Calculated properties

zinc aluminum telluride Zn3Al2Te6 [R3, No. 146] by an optimally tuned hybrid (PBE-based) -> tuned amount of Fock exchange in the short range 35.4 %, spread of the Wannier function used for tuning 3.41 Å²
barium tin sulfide BaSnS3 [Pnma, No. 62] by an optimally tuned hybrid (PBE-based) -> tuned amount of Fock exchange in the short range 29.8 %, spread of the Wannier function used for tuning 2.50 Å²